Relaxed structures from a DFT study of interstitial V at the perfect screw dislocation in Si (Fd-3m)

They can include metastable forms and reference structures, such as a clean host or a free molecule. Learned potentials proposed many of the starting structures, and made any amorphous part.

The defect in the dipole's cell (Si576V, charge +1, net moment 4 μB), relaxed in r2SCAN:
577
Lattice="20.3435 -18.8596 1.9249 19.8426 18.8596 -1.9245 0 0 15.3992" pbc="T T T"
Si 28.889 9.819 -0.952
Si 13.283 8.967 -0.698
Si 26.656 9.078 -0.73
Si 13.278 6.611 -0.63
Si 15.503 9.77 -0.558
Si 24.412 13.008 -0.573
Si 17.764 5.874 -0.462
Si 24.437 5.928 -0.528
Si 19.974 9.039 -0.493
Si 22.195 9.844 -0.534
Si 15.504 12.128 -0.53
Si 22.189 12.202 -0.484
Si 19.982 6.682 -0.449
Si 17.722 12.932 -0.448
Si 17.793 3.521 -0.32
Si 17.703 15.287 -0.316
Si 19.912 16.104 -0.292
Si 13.571 -0.452 0.05
Si 15.737 0.365 -0.027
Si 39.061 0.388 0.005
Si 19.844 18.455 -0.045
Si 5.593 0.44 0.081
Si 28.766 0.545 0.305
Si 24.639 -3.509 0.398
Si 13.504 -2.81 0.36
Si 5.485 2.784 0.359
Si 34.528 3.476 0.392
Si 26.86 -2.701 0.542
Si 32.308 2.657 0.515
Si 11.319 -3.7 0.645
Si 7.717 3.506 0.608
Si 11.306 -6.018 0.72
Si 7.709 5.88 0.703
Si 29.143 -6.681 0.839
Si 30.012 6.679 0.854
Si 30.021 9.037 0.926
Si 9.054 -6.682 1.046
Si 9.924 6.647 1.049
Si 9.925 9.01 0.969
Si 31.365 -5.93 1.181
Si 27.75 3.688 1.25
Si 27.763 6.007 1.174
Si 12.162 9.748 1.19
Si 25.546 9.85 1.243
Si 31.367 -3.566 1.282
Si 12.204 2.678 1.349
Si 14.409 5.845 1.343
Si 25.545 12.215 1.303
Si 6.762 -2.664 1.379
Si 16.633 6.642 1.437
Si 23.324 6.707 1.409
Si 16.627 8.997 1.383
Si 23.319 9.065 1.375
Si 18.847 9.804 1.431
Si 14.383 12.901 1.386
Si 4.544 -3.488 1.501
Si 33.588 -2.808 1.522
Si 25.566 2.794 1.534
Si 14.425 3.487 1.492
Si 21.105 5.903 1.484
Si 18.839 12.16 1.472
Si 21.057 12.967 1.464
Si 10.285 -0.548 1.603
Si 18.917 2.735 1.64
Si 21.129 3.547 1.62
Si 21.028 15.32 1.604
Si 33.506 -0.462 1.802
Si 23.334 -0.382 1.923
Si 2.193 0.416 1.908
Si 12.405 0.354 1.884
Si 18.991 0.386 1.909
Si 25.497 0.436 1.851
Si 35.719 0.362 1.911
Si 16.783 -0.43 1.957
Si 6.673 -0.34 2.029
Si 19.159 -16.121 2.18
Si 21.37 -15.305 2.202
Si 21.276 -3.541 2.21
Si 16.832 -2.783 2.187
Si 21.347 -12.951 2.333
Si 19.087 -6.7 2.339
Si 21.305 -5.895 2.349
Si 14.62 -3.587 2.291
Si 23.486 -2.724 2.257
Si 35.661 2.706 2.265
Si 4.36 3.573 2.285
Si 16.883 -12.217 2.374
Si 23.566 -12.149 2.408
Si 16.875 -9.859 2.425
Si 23.564 -9.792 2.44
Si 19.097 -9.056 2.382
Si 14.632 -5.942 2.421
Si 14.659 -13.02 2.467
Si 25.787 -6.632 2.513
Si 10.154 -2.772 2.512
Si 12.413 -9.086 2.626
Si 25.784 -8.987 2.577
Si 12.417 -6.738 2.632
Si 28.036 -3.503 2.581
Si 31.155 3.486 2.56
Si 28.024 -5.871 2.699
Si 8.812 2.867 2.655
Si 31.154 5.852 2.699
Si 28.793 0.569 2.806
Si 8.708 0.561 2.932
Si 28.892 9.833 2.904
Si 7.934 -5.865 3.037
Si 11.058 5.846 3.043
Si 32.514 -6.764 3.104
Si 28.91 2.872 3.088
Si 26.663 9.074 3.148
Si 7.946 -3.496 3.155
Si 30.25 -2.796 3.207
Si 11.06 3.48 3.183
Si 13.283 6.629 3.23
Si 26.663 6.716 3.161
Si 13.279 8.99 3.164
Si 24.44 5.932 3.332
Si 15.507 9.769 3.293
Si 22.192 9.837 3.314
Si 15.504 12.123 3.319
Si 24.409 12.999 3.266
Si 34.72 -3.603 3.434
Si 17.757 5.868 3.386
Si 19.977 6.676 3.398
Si 19.971 9.032 3.354
Si 22.187 12.194 3.363
Si 17.719 12.936 3.406
Si 3.394 -2.719 3.483
Si 15.564 2.699 3.474
Si 17.781 3.512 3.526
Si 24.459 3.577 3.46
Si 17.696 15.292 3.539
Si 36.927 -2.789 3.55
Si 22.249 2.767 3.567
Si 19.906 16.106 3.564
Si 26.769 -0.339 3.722
Si 3.237 -0.379 3.823
Si 36.875 -0.437 3.79
Si 15.607 0.357 3.831
Si 22.298 0.418 3.84
Si 32.51 0.364 3.833
Si 39.08 0.385 3.84
Si 19.828 18.456 3.834
Si 13.381 -0.458 3.932
Si 20.107 -0.402 3.864
Si 5.403 0.436 3.9
Si 22.493 -16.094 4.101
Si 18.034 -15.342 4.139
Si 17.952 -3.568 4.127
Si 20.163 -2.754 4.106
Si 30.403 -0.567 4.051
Si 24.634 -3.489 4.242
Si 13.49 -2.802 4.209
Si 5.471 2.794 4.21
Si 18.008 -12.986 4.278
Si 24.686 -12.933 4.335
Si 20.228 -12.179 4.268
Si 20.22 -9.822 4.309
Si 15.755 -6.724 4.333
Si 22.437 -6.659 4.299
Si 17.973 -5.923 4.258
Si 34.525 3.492 4.251
Si 13.54 -12.238 4.437
Si 15.758 -9.081 4.366
Si 22.443 -9.018 4.35
Si 24.659 -5.851 4.393
Si 26.853 -2.666 4.356
Si 32.306 2.684 4.389
Si 26.909 -12.153 4.506
Si 13.539 -9.885 4.503
Si 26.908 -9.799 4.518
Si 11.258 -3.524 4.459
Si 7.656 3.683 4.495
Si 11.266 -5.898 4.556
Si 7.668 6.002 4.569
Si 29.144 -6.693 4.688
Si 30.021 6.656 4.691
Si 29.137 -9.051 4.763
Si 9.927 9.02 4.819
Si 30.02 9.02 4.767
Si 9.05 -6.664 4.905
Si 9.921 6.662 4.894
Si 31.396 -6.035 5.009
Si 27.807 5.887 5.039
Si 31.41 -3.717 5.084
Si 27.818 3.51 5.135
Si 12.156 9.768 5.065
Si 25.531 9.872 5.09
Si 6.772 -2.696 5.199
Si 12.214 2.648 5.228
Si 14.409 5.83 5.194
Si 16.628 8.996 5.236
Si 23.313 9.066 5.225
Si 25.531 12.226 5.155
Si 14.387 12.888 5.24
Si 4.551 -3.504 5.338
Si 14.434 3.468 5.347
Si 21.097 5.906 5.333
Si 16.632 6.638 5.289
Si 23.315 6.709 5.259
Si 18.85 9.802 5.28
Si 18.845 12.159 5.319
Si 21.064 12.97 5.312
Si 33.596 -2.841 5.364
Si 25.587 2.787 5.388
Si 21.041 15.326 5.449
Si 8.689 0.531 5.452
Si 18.908 2.736 5.485
Si 21.119 3.552 5.465
Si 33.663 -0.486 5.658
Si 6.57 -0.372 5.733
Si 18.971 0.385 5.733
Si 25.706 0.445 5.678
Si 16.78 -0.434 5.759
Si 23.476 -0.372 5.77
Si 2.193 0.414 5.809
Si 35.819 0.361 5.775
Si 12.301 0.323 5.878
Si 19.165 -16.124 6.027
Si 21.377 -15.314 6.049
Si 16.825 -2.784 6.027
Si 14.615 -3.593 6.136
Si 21.29 -3.53 6.064
Si 23.506 -2.715 6.115
Si 35.673 2.704 6.109
Si 4.356 3.573 6.141
Si 21.353 -12.958 6.181
Si 16.885 -12.209 6.227
Si 19.1 -9.049 6.234
Si 19.093 -6.693 6.192
Si 21.313 -5.886 6.201
Si 14.663 -13.01 6.326
Si 23.572 -12.155 6.258
Si 16.878 -9.852 6.277
Si 23.565 -9.798 6.289
Si 14.631 -5.947 6.262
Si 12.408 -9.086 6.446
Si 25.792 -9.016 6.42
Si 12.408 -6.729 6.433
Si 25.785 -6.652 6.355
Si 28.002 -3.498 6.399
Si 8.821 2.754 6.361
Si 31.137 3.492 6.433
Si 28.011 -5.867 6.538
Si 10.163 -2.882 6.505
Si 30.365 -0.575 6.583
Si 31.14 5.862 6.559
Si 28.89 9.818 6.745
Si 10.266 -0.577 6.782
Si 7.917 -5.86 6.896
Si 30.252 -2.879 6.919
Si 11.041 5.844 6.885
Si 32.504 -6.737 6.993
Si 7.916 -3.495 7.034
Si 11.029 3.476 7.005
Si 26.653 6.726 6.962
Si 13.284 8.964 7.008
Si 26.657 9.075 6.969
Si 28.941 2.76 7.078
Si 13.278 6.608 7.073
Si 15.505 9.767 7.146
Si 24.412 13.009 7.126
Si 17.764 5.875 7.239
Si 24.439 5.927 7.172
Si 19.974 9.038 7.207
Si 22.195 9.844 7.166
Si 15.507 12.124 7.175
Si 22.19 12.202 7.216
Si 34.72 -3.624 7.278
Si 3.415 -2.72 7.325
Si 15.582 2.705 7.333
Si 24.452 3.571 7.303
Si 19.982 6.682 7.251
Si 17.724 12.929 7.253
Si 36.92 -2.791 7.411
Si 22.24 2.767 7.405
Si 17.792 3.521 7.38
Si 17.704 15.283 7.384
Si 19.914 16.103 7.407
Si 32.412 0.379 7.516
Si 22.293 0.414 7.64
Si 13.57 -0.452 7.749
Si 3.371 -0.377 7.68
Si 20.085 -0.403 7.688
Si 26.701 -0.372 7.729
Si 36.861 -0.441 7.685
Si 15.735 0.364 7.672
Si 39.054 0.385 7.713
Si 19.849 18.455 7.655
Si 5.595 0.441 7.781
Si 22.487 -16.092 7.963
Si 18.041 -15.339 7.986
Si 17.943 -3.563 7.973
Si 20.155 -2.753 7.951
Si 28.838 0.526 7.956
Si 18.012 -12.984 8.125
Si 20.231 -12.179 8.114
Si 22.436 -6.664 8.148
Si 17.966 -5.919 8.106
Si 24.641 -3.506 8.096
Si 13.504 -2.811 8.06
Si 5.485 2.785 8.058
Si 34.535 3.487 8.092
Si 24.688 -12.931 8.195
Si 20.222 -9.823 8.156
Si 15.753 -9.078 8.216
Si 22.444 -9.02 8.198
Si 15.746 -6.722 8.184
Si 24.66 -5.864 8.24
Si 26.864 -2.699 8.237
Si 32.314 2.681 8.226
Si 13.528 -12.223 8.29
Si 11.319 -3.7 8.344
Si 7.717 3.508 8.307
Si 26.903 -12.131 8.404
Si 13.525 -9.859 8.35
Si 26.906 -9.781 8.395
Si 11.306 -6.019 8.419
Si 7.709 5.883 8.402
Si 29.136 -6.675 8.533
Si 30.013 6.678 8.548
Si 29.142 -9.04 8.615
Si 30.021 9.036 8.622
Si 9.055 -6.683 8.744
Si 9.925 6.65 8.748
Si 9.924 9.015 8.668
Si 31.352 -5.919 8.871
Si 27.753 3.68 8.94
Si 27.765 6.003 8.872
Si 12.158 9.761 8.886
Si 25.546 9.85 8.941
Si 31.353 -3.534 8.975
Si 12.204 2.677 9.049
Si 14.41 5.843 9.044
Si 25.545 12.215 9.002
Si 6.763 -2.664 9.079
Si 16.632 6.643 9.139
Si 23.324 6.708 9.107
Si 16.627 8.999 9.087
Si 23.319 9.065 9.074
Si 18.847 9.804 9.131
Si 14.38 12.91 9.084
Si 4.545 -3.487 9.2
Si 33.599 -2.837 9.199
Si 25.569 2.793 9.234
Si 14.425 3.485 9.192
Si 21.105 5.903 9.183
Si 18.841 12.159 9.173
Si 21.058 12.966 9.164
Si 10.285 -0.549 9.303
Si 18.916 2.735 9.339
Si 21.127 3.547 9.317
Si 21.03 15.32 9.304
V 30.844 -0.616 9.478
Si 33.499 -0.498 9.467
Si 23.346 -0.382 9.62
Si 2.196 0.416 9.606
Si 12.405 0.354 9.583
Si 18.989 0.385 9.605
Si 25.515 0.434 9.552
Si 35.704 0.376 9.622
Si 16.782 -0.431 9.655
Si 6.675 -0.339 9.727
Si 19.154 -16.122 9.883
Si 21.367 -15.307 9.903
Si 21.278 -3.54 9.909
Si 16.832 -2.784 9.886
Si 21.345 -12.952 10.033
Si 19.088 -6.699 10.038
Si 21.307 -5.894 10.049
Si 14.619 -3.587 9.99
Si 23.489 -2.725 9.957
Si 35.648 2.719 9.975
Si 4.361 3.574 9.984
Si 16.884 -12.215 10.074
Si 23.565 -12.15 10.108
Si 16.876 -9.857 10.124
Si 23.563 -9.792 10.14
Si 19.098 -9.055 10.081
Si 14.632 -5.942 10.12
Si 14.66 -13.012 10.168
Si 25.783 -6.632 10.213
Si 10.154 -2.772 10.212
Si 12.414 -9.087 10.324
Si 25.783 -8.987 10.277
Si 12.417 -6.738 10.331
Si 28.021 -3.506 10.276
Si 31.149 3.503 10.264
Si 28.022 -5.874 10.401
Si 8.813 2.868 10.354
Si 31.149 5.865 10.401
Si 8.71 0.562 10.631
Si 28.788 0.572 10.637
Si 28.892 9.832 10.602
Si 7.934 -5.865 10.736
Si 11.058 5.848 10.741
Si 32.507 -6.745 10.8
Si 28.905 2.883 10.79
Si 26.663 9.075 10.845
Si 7.946 -3.497 10.855
Si 30.215 -2.767 10.922
Si 11.061 3.482 10.882
Si 13.283 6.633 10.927
Si 26.661 6.716 10.857
Si 13.277 8.996 10.86
Si 24.439 5.932 11.03
Si 15.504 9.779 10.994
Si 22.193 9.837 11.013
Si 15.499 12.137 11.023
Si 24.409 12.999 10.965
Si 34.718 -3.593 11.139
Si 17.758 5.868 11.086
Si 19.977 6.676 11.097
Si 19.972 9.032 11.054
Si 22.188 12.195 11.063
Si 17.718 12.939 11.104
Si 36.929 -2.787 11.247
Si 3.395 -2.719 11.182
Si 15.565 2.698 11.174
Si 17.781 3.511 11.226
Si 24.455 3.578 11.157
Si 17.696 15.295 11.238
Si 22.246 2.767 11.263
Si 19.907 16.107 11.262
Si 26.75 -0.361 11.443
Si 3.241 -0.379 11.521
Si 36.875 -0.436 11.491
Si 15.607 0.356 11.53
Si 22.294 0.417 11.532
Si 32.449 0.405 11.542
Si 39.082 0.387 11.533
Si 19.832 18.457 11.528
Si 13.381 -0.459 11.631
Si 20.104 -0.403 11.558
Si 5.406 0.436 11.599
Si 22.494 -16.094 11.801
Si 18.03 -15.344 11.842
Si 17.951 -3.569 11.826
Si 20.163 -2.754 11.805
Si 24.628 -3.495 11.945
Si 13.49 -2.803 11.909
Si 5.472 2.795 11.909
Si 18.005 -12.986 11.979
Si 24.687 -12.932 12.035
Si 20.226 -12.181 11.968
Si 20.219 -9.823 12.009
Si 15.755 -6.724 12.033
Si 22.434 -6.662 11.999
Si 17.973 -5.923 11.957
Si 30.34 -0.486 12.021
Si 34.513 3.499 11.962
Si 13.538 -12.234 12.139
Si 15.758 -9.08 12.066
Si 22.441 -9.02 12.05
Si 24.657 -5.857 12.096
Si 26.851 -2.685 12.069
Si 32.282 2.717 12.106
Si 26.91 -12.151 12.205
Si 13.538 -9.882 12.203
Si 26.909 -9.796 12.218
Si 11.258 -3.524 12.159
Si 7.657 3.684 12.194
Si 11.266 -5.899 12.256
Si 7.669 6.003 12.268
Si 29.143 -6.687 12.39
Si 30.016 6.661 12.395
Si 29.14 -9.046 12.463
Si 9.929 9.024 12.519
Si 30.018 9.023 12.468
Si 9.05 -6.665 12.603
Si 9.922 6.665 12.593
Si 31.391 -6.003 12.7
Si 27.801 5.893 12.738
Si 31.416 -3.674 12.793
Si 27.803 3.519 12.836
Si 12.156 9.779 12.757
Si 25.531 9.872 12.789
Si 6.772 -2.696 12.899
Si 12.214 2.648 12.927
Si 14.409 5.832 12.891
Si 16.627 8.999 12.933
Si 23.313 9.066 12.925
Si 25.531 12.226 12.855
Si 14.381 12.916 12.942
Si 4.551 -3.504 13.038
Si 14.434 3.469 13.045
Si 21.097 5.906 13.032
Si 16.632 6.639 12.987
Si 23.315 6.71 12.958
Si 18.849 9.804 12.979
Si 18.844 12.161 13.018
Si 21.064 12.971 13.011
Si 33.603 -2.802 13.064
Si 25.576 2.786 13.085
Si 21.04 15.327 13.149
Si 8.69 0.531 13.152
Si 18.908 2.736 13.184
Si 21.119 3.552 13.164
Si 6.57 -0.372 13.433
Si 33.651 -0.446 13.353
Si 18.97 0.384 13.431
Si 25.675 0.442 13.378
Si 16.78 -0.434 13.458
Si 23.454 -0.376 13.466
Si 2.196 0.415 13.504
Si 35.819 0.368 13.463
Si 12.302 0.324 13.577
Si 19.165 -16.124 13.727
Si 21.378 -15.314 13.748
Si 16.825 -2.784 13.727
Si 14.614 -3.593 13.835
Si 21.286 -3.532 13.764
Si 23.502 -2.718 13.817
Si 35.675 2.708 13.809
Si 4.357 3.572 13.84
Si 21.352 -12.958 13.881
Si 16.883 -12.208 13.928
Si 19.099 -9.05 13.934
Si 19.091 -6.694 13.892
Si 21.311 -5.888 13.901
Si 14.659 -13.005 14.03
Si 23.572 -12.157 13.957
Si 16.877 -9.851 13.977
Si 23.563 -9.801 13.989
Si 14.631 -5.947 13.961
Si 12.407 -9.085 14.147
Si 25.79 -9.021 14.121
Si 12.408 -6.728 14.133
Si 25.781 -6.66 14.058
Si 28.001 -3.516 14.113
Si 8.821 2.754 14.061
Si 31.116 3.5 14.149
Si 28.007 -5.881 14.247
Si 10.164 -2.882 14.205
Si 31.133 5.866 14.264
Si 10.267 -0.576 14.481
Si 30.382 -0.618 14.491
Si 7.917 -5.861 14.595
Si 11.042 5.845 14.584
Si 32.502 -6.723 14.688
Si 7.916 -3.496 14.734
Si 30.251 -2.924 14.655
Si 11.03 3.477 14.704
Si 26.65 6.729 14.664
Si 28.913 2.761 14.777
Si 34.713 -3.589 14.993
Si 3.414 -2.721 15.024
Si 15.582 2.706 15.033
Si 24.449 3.573 15.004
Si 36.922 -2.783 15.108
Si 22.237 2.767 15.105
Si 32.426 0.334 15.266
Si 22.284 0.414 15.341
Si 3.368 -0.377 15.38
Si 20.079 -0.403 15.388
Si 26.658 -0.378 15.415
Si 36.872 -0.434 15.375
Si 22.489 -16.092 15.662
Si 18.042 -15.336 15.685
Si 17.941 -3.564 15.673
Si 20.153 -2.753 15.651
Si 18.013 -12.982 15.825
Si 20.232 -12.179 15.813
Si 22.435 -6.665 15.849
Si 17.965 -5.92 15.807
Si 24.688 -12.932 15.894
Si 20.222 -9.824 15.856
Si 15.752 -9.079 15.917
Si 22.443 -9.021 15.898
Si 15.746 -6.722 15.884
Si 24.657 -5.867 15.942
Si 13.524 -12.222 15.994
Si 26.904 -12.133 16.104
Si 13.523 -9.859 16.052
Si 26.906 -9.783 16.096
Si 29.142 -9.043 16.316
